Within r2SCAN + Boltzmann transport, rocksalt CNb (space group Fm-3m, No. 225) (remark: this method missed its lab check) is found to have a phonon-limited resistivity at 295 K of 24.6 μΩ cm and a phonon-limited resistivity at 373 K of 32.2 μΩ cm. Within r2SCAN + Boltzmann transport, YCoGe2 (space group Cmcm) (remark: this method missed its lab check) is found to have a phonon-limited resistivity at 295 K (along a) of 17.4 μΩ cm, a phonon-limited resistivity at 295 K (along b) of 59.3 μΩ cm, a phonon-limited resistivity at 295 K (along c) of 13.9 μΩ cm and a phonon-limited resistivity at 295 K (averaged over directions) of 20.5 μΩ cm.